DFT results

m-HfO2, pair made of an O vacancy and Nb at the Hf position (V_O–Nb_Hf), charge -2, spin 1/2, on the O site with 4 Hf at a mean 2.20 Å, about C1 symmetry, nucleus: Hf with 7 O at 2.04 to 2.28 Å, 3.45 Å from the atom with the most spin by r2SCAN on HSE06 geometries (remark: hardly checked against measurements for such a metal; the isotropic part lacks core polarization) → isotropic ¹⁷⁷Hf hyperfine coupling a 15.7 MHz, axial ¹⁷⁷Hf hyperfine coupling b (A∥ = a + 2b) 0.40 MHz